Calculated properties

TaScP [P4/nmm, no. 129] | DFT-r2SCAN | formation energy: -1.02 eV/atom